Calculations on SrSc7Hf16N16 in Fmmm, #69 with r2SCAN yield a bulk modulus B0 of 165 GPa.